Ba3SrCa2 (space group P4/mmm, No. 123), (110) face, 13.2-Å-thick slab / hybrid DFT (HSE06) / density of states within about 0.2 eV of the Fermi level 1.076 states/eV per atom